HISS run on H interstitial in amorphous In-Ge-O (In:Ge = 5:1), E_F at CBM, ½H2 as reference state, 155-atom structure no. 3 (remark: a learned potential made the glass; not checked against measurements) finished: ΔE_f of the most stable configuration among the sites, q = +1 = -0.91 eV, defect formation energy at the lowest-energy site (q = -1, only the hydride counted for q = -1) = 0.55 eV, minimum E_form over sites (q = -1, hydroxyl next to 2 trapped electrons) = -0.08 eV
r²SCAN run on H interstitial in amorphous In-Al-Zn-O (In:Al:Zn = 3:1:2), E_F at CBM, ½H2 as reference state, 154-atom structure no. 4 (remark: a learned potential made the glass; not checked against measurements; includes a lasting rearrangement of the glass) finished: minimum E_form over sites (q = -1, hydroxyl next to 2 trapped electrons) = 0.30 eV
r²SCAN run on H interstitial in amorphous In-Si-O (In:Si = 5:1), E_F at CBM, ½H2 as reference state, 155-atom structure no. 3 (remark: a learned potential made the glass; not checked against measurements) finished: ΔE_f of the most stable configuration among the sites, q = +1 = -1.47 eV, defect formation energy at the lowest-energy site (q = -1, only the hydride counted for q = -1) = 0.42 eV
r²SCAN run on interstitial H in amorphous In-Ga-Sn-Zn oxide (In:Ga:Sn:Zn = 2:1:1:2), 145-atom sample no. 3, Fermi level at the conduction band minimum, against ½H2 (remark: a learned potential made the glass; not checked against measurements; includes a lasting rearrangement of the glass) finished: minimum E_form over sites (q = -1, hydroxyl next to 2 trapped electrons) = 0.00 eV
r²SCAN run on H interstitial in amorphous In-Ga-Mg-O (In:Ga:Mg = 1:1:1), E_F at CBM, ½H2 as reference state, 154-atom structure no. 2 (remark: a learned potential made the glass; not checked against measurements; includes a lasting rearrangement of the glass) finished: minimum E_form over sites (q = -1, hydroxyl next to 2 trapped electrons) = -0.02 eV
HISS run on H interstitial in amorphous In-Ga-Zn-O (In:Ga:Zn = 1:4:1), E_F at CBM, ½H2 as reference state, 174-atom structure no. 5 (remark: a learned potential made the glass; not checked against measurements) finished: minimum E_form over sites (q = -1, hydroxyl next to 2 trapped electrons) = -0.17 eV
HISS run on H interstitial in amorphous In-Ga-Zn-O (In:Ga:Zn = 1:1:2), E_F at CBM, ½H2 as reference state, 162-atom structure no. 2 (remark: a learned potential made the glass; not checked against measurements) finished: ΔE_f of the most stable configuration among the sites, q = +1 = -0.57 eV
HISS run on interstitial H in amorphous In-Mg oxide (In:Mg = 5:1), 145-atom sample no. 3, Fermi level at the conduction band minimum, against ½H2 (remark: a learned potential made the glass; not checked against measurements) finished: ΔE_f of the most stable configuration among the sites, q = +1 = -1.28 eV, defect formation energy at the lowest-energy site (q = -1, only the hydride counted for q = -1) = 0.76 eV
HISS run on interstitial H in amorphous In-Ga-Zn oxide (In:Ga:Zn = 2:1:1), 171-atom sample no. 6, Fermi level at the conduction band minimum, against ½H2 (remark: a learned potential made the glass; not checked against measurements) finished: defect formation energy at the lowest-energy site (q = -1, only the hydride counted for q = -1) = 0.74 eV
HISS run on H interstitial in amorphous In-W-O (In:W = 14:1), E_F at CBM, ½H2 as reference state, 156-atom structure no. 2 (remark: a learned potential made the glass; not checked against measurements) finished: ΔE_f of the most stable configuration among the sites, q = +1 = -0.81 eV, defect formation energy at the lowest-energy site (q = -1, only the hydride counted for q = -1) = 0.17 eV
DD-PBE0 run on interstitial H in amorphous In-Ti oxide (In:Ti = 5:1), mean over samples, Fermi level at the conduction band minimum, against ½H2 (remark: a learned potential made the glass; not checked against measurements; single trapped electrons weren't searched, and may be lower in hybrids) finished: ΔE_f of the most stable configuration among the sites, q = +1 = -0.82 eV, defect formation energy at the lowest-energy site (q = -1, only the hydride counted for q = -1) = 0.40 eV
HSE06 run on H interstitial in amorphous In-Si-O (In:Si = 14:1), E_F at CBM, ½H2 as reference state, 152-atom structure no. 3 (remark: a learned potential made the glass; not checked against measurements) finished: ΔE_f of the most stable configuration among the sites, q = +1 = -1.59 eV, defect formation energy at the lowest-energy site (q = -1, only the hydride counted for q = -1) = 0.63 eV
HSE06 run on interstitial H in amorphous In-Sn oxide (In:Sn = 5:1), 155-atom sample no. 1, Fermi level at the conduction band minimum, against ½H2 (remark: a learned potential made the glass; not checked against measurements; includes a lasting rearrangement of the glass) finished: minimum E_form over sites (q = -1, hydroxyl next to 2 trapped electrons) = 0.63 eV
HSE06 (relaxed in HSE06) run on H interstitial in amorphous In-Sn-Zn-O (In:Sn:Zn = 1:1:1), E_F at CBM, ½H2 as reference state, 150-atom structure no. 5 (remark: a learned potential made the glass; not checked against measurements) finished: ΔE_f of the most stable configuration among the sites, q = +1 = -1.46 eV, defect formation energy at the lowest-energy site (q = -1, only the hydride counted for q = -1) = 0.51 eV, minimum E_form over sites (q = -1, hydroxyl next to 2 trapped electrons) = -0.23 eV
HSE06 (relaxed in HSE06) run on H interstitial in amorphous In-Sn-Zn-O (In:Sn:Zn = 3:1:2), E_F at CBM, ½H2 as reference state, 145-atom structure no. 6 (remark: a learned potential made the glass; not checked against measurements; includes a lasting rearrangement of the glass) finished: minimum E_form over sites (q = -1, hydroxyl next to 2 trapped electrons) = 0.50 eV